First-principles data

Within rev-vdW-DF2, the band of the rock of CH3 bonded to C (mixed with the C-C stretch of CH3 bonded to C; the 3rd highest in wavenumber of 5 such; 6 modes per cell) at the reacting site after the step O-H* + Hf(OiPr)4 → O-Hf(OiPr)3* + iPrOH on Q³ α-cristobalite SiO2(101) surface (4.9 SiOH nm⁻²) (1.6 nm² surface cell) (remark: such values missed their lab check in r2SCAN+rVV10; the product may have lower forms) is found to have an intensity-weighted band centre (harmonic) of 905 1/cm.

Within DFT-PBEsol, a single Fe adatom at a type-A step edge (square microfacet) of Re(0001) is found to have an energy change for attachment to the step from the lower terrace, relative to the terrace site of -0.949 eV.

A cobalt interstitial in 2H-AlN (q = -1, defect density 1×10²⁰ cm⁻³, without phonon-carrier scattering, orientational average) was studied in PBEsol (partly with r2SCAN force constants) + T-matrix and Boltzmann transport (remark: the same calculation in r2SCAN missed its lab check on dopants that give free carriers; the defect's scattering is probably a little low; from a small supercell, whose images affect the defect strongly), where its lattice thermal conductivity reduction at 300 K equals 60 % and its thermal resistivity increment ΔW (300 K) equals 4.8 m K/kW.

Within DD-r2SCAN, the arsenic-arsenic pair (As_{B}–As_{B}) in cubic BAs [F-43m] (lowest-energy configuration for each charge state) (remark: the spin is unsure; the pair may not be bound; not checked against measurements) is found to have a min eig(Pij), elastic dipole tensor, q = +2, EF − E_VBM = 0 (positive for expansion) of 27.6 eV, an elastic dipole P_mid (intermediate eigenvalue, positive for outward expansion of the crystal), charge +2, EF = VBM of 30.6 eV and a largest elastic dipole eigenvalue at charge +2, Fermi energy at the valence-band maximum (positive if the lattice expands) of 37.5 eV.

Within ωB97M-V//r2SCAN+rVV10, C2H4 adsorbate on a clean wurtzite ZnO(10-10) slab (adsorbed without dissociation, 0.75/nm²) is found to have an E_ads (negative for stable adsorption) of -0.81 eV.

Hf-doped Sr4Ti3O10 (Ruddlesden-Popper phase, 2 Ti replaced per 2 formula units) (most stable configuration found, zero-stress relaxation, SG P21/c, axes a ≤ b as in the ideal Ruddlesden-Popper cell) was studied in r2SCAN+rVV10 (remark: not checked against measurements; the Ruddlesden-Popper cell can't hold tilts that may lower it; its symmetry isn't settled), where its unit-cell edge length a equals 3.939 angstrom, its lattice parameter b equals 3.939 angstrom, its unit-cell dimension c equals 28.543 angstrom, its volume per formula unit equals 221.38 Å³ and its ⟨B–X–B⟩ angle (B = octahedral cation, X = bridging anion) equals 171.2 degrees.

Within optB88-vdW//rev-vdW-DF2, the reaction Ru(acac)2(CO)2* + O* → Ru(acac)2(CO)* + CO2* on Ru(10-15) precovered with 5.9 O per nm² (1.69 nm² cell, acac: acetylacetonate) (remark: the same calculation in rev-vdW-DF2 missed its lab check on clean surfaces' barriers; the layer rearranges into a higher form than its reference, and a lower one may exist; the search may have missed a lower arrangement of the layer; the barrier may be too low, as DFT didn't follow the whole path; DFT didn't follow the whole path) is found to have a transition-state energy relative to the separately adsorbed reactants of 1.67 eV.

Within r2SCAN+rVV10, a Cl atom (bonded to W) of intact adsorbed WCl5 on adsorbate-free Ir (111) facet (θ = 0.98 nm⁻²) is found to have a Cl-W bond distance of 2.32 angstrom and a vertical offset Δz from the highest non-H atom of the pre-adsorption surface of 4.5 angstrom.

Within PBEsol ΔSCF on r2SCAN+rVV10 geometries, a surface N atom (bonded to 2 Ta, and to C of the adsorbate; 0.8 Å above the adsorbate-free surface's top heavy atom) beside reacted CF2 (split into C (on N and Ta) and 2 × F (on Ta)) on bare cubic TaN(100), distorted (coverage 0.65 per nm²) (remark: its lab check passed, but had no case like this; the thin slab distorts; the surface is metastable, as it has a lower form; the slab is probably too thin, so it may be 0.4 eV off; other products may be lower) is found to have a N 1s binding energy (referenced to the Fermi level, calibrated to one measured line) of 397.48 eV and a nitrogen 1s core-electron binding energy shift (ΔCEBE) from the same level in the substrate of -1.16 eV.

Within PBE0-D3(BJ)/SMD//B3LYP-D4, the aqueous cleavage of the Ge-O bond of Ge(GeH3)3-OGeH3 (a cluster model of germanium's native oxide) by acid hydrolysis with H3O⁺ (1 M etchant, 3 more waters treated explicitly, associative channel) (remark: this method missed its lab check; the change with temperature is unreliable; rough, as its top isn't a saddle) is found to have a decadic logarithm of the Eyring–Polanyi rate per bond in s⁻¹ at 80 °C with etchant at 1 mol dm⁻³ of 5.7 and a decadic logarithm of the Eyring–Polanyi rate per bond in s⁻¹ at 160 °C with etchant at 1 mol dm⁻³ of 5.4.

Within r2SCAN+rVV10, Cr on Al's site in Al4Sb3As [P-43m] (an ordered alloy) is found to have a QTAIM charge of the Cr atom with the defect in the +1 charge state of 0.86 e, a QTAIM charge of the Cr atom with the defect in the 0 charge state of 0.86 e and a QTAIM charge of the Cr atom with the defect in the -1 charge state of 0.79 e.

Within DFT-r2SCAN, an In atom (bonded to 6 O; 2.31 Å from the defect) at an O vacancy holding one H (charge -1; as H on metal; the missing O was bonded to 2 In and 1 Ga; nearest metals In at 2.0 Å, Ga at 2.2 Å, In at 2.3 Å, In at 3.4 Å and Ga at 3.6 Å) in amorphous oxide with a metal composition of In:Ga:Zn = 3:1:1 (remark: not checked against measurements; a learned potential made the glass; metals trap two of the electrons, and in HSE06 such forms are almost never as stable as charge +1; without the cell's charged background, about 0.2 eV higher per unit of positive charge; with the core hole its sign may differ) is found to have an initial-state In 1s core-level binding energy shift relative to the In average in the defect-free film of 0.48 eV and a change in the atom's initial-state In 1s binding energy on introducing the defect of 0.18 eV.

Within r2SCAN+rVV10, the reaction H2(g) + Cl* → H* + HCl(g) (exchange with a surface group; the molecule's H atom bonds to the surface group's Cl atom, and the rest of the molecule stays on the surface) at a surface In atom on otherwise clean InN(10-10) (a neighbouring N bears H, 1.61 nm² cell) (remark: not checked against measurements; the saddle may be that of another motion) is found to have an energy barrier measured from the adsorbed state of 1.20 eV, a relative energy of the transition state (zero = separated reactants) of 1.03 eV, a reverse activation barrier measured from the adsorbed final state of 0.01 eV and an effective energy barrier including the desorption step (largest climb from any state to any later state) of 1.47 eV.

Within HISS, the fluorine-fluorine pair (F_{O}–F_{i}) in InGaZnO4 [P2/m] (cation-ordered structure, O site coordinated by 2 Ga + 2 Zn, average distance 1.99 Å, total magnetic moment 2 μB for q = +2 and 1 μB for q = +1, metastable configuration for q = +1) (remark: from an extrapolated curve; such barriers missed their lab check, and real ones can be far lower) is found to have a classical barrier for electron capture at charge state +2 (configuration-coordinate diagram) of 0.77 eV, a Marcus activation energy for electron capture by the defect in charge state +2 of 0.76 eV and a Marcus hole-capture barrier, q = +1 of 0.10 eV.

The magnesium-silicon pair (Mg_{Si}–Si_{N}) in beta-Si3N4 [P63/m] (at the N site with 3 Si neighbors (average distance 1.74 Å), spin moment 1 μB in the +2 charge state and 0 μB in the +1 charge state, with the +1 charge state in a metastable structure) was studied in DFT-HSE06 (remark: it has rearranged away from the named sites; a lower electronic state was found; such values missed their lab check), where its PL FWHM (0 K, electron capture, initial charge +2) equals 0.46 eV and its 0 K emission peak width (FWHM) for capture of a VBM hole by the +1 charge state equals 0.53 eV.

The band of the Si-H stretch of SiH bonded to two Cl and Si (one mode per cell) at the reacting site after the step SiHCl3(g) → SiHCl2* + Cl* (at two neighbouring top atoms (bare Si and bare Si)) on (111)-oriented silicon with hydrogen surface termination outside the reaction site (1.2 nm² surface cell) was studied in rev-vdW-DF2 (remark: the product may have lower forms), where its mean internuclear distance r of the bonds taking part in the stretch equals 1.492 angstrom.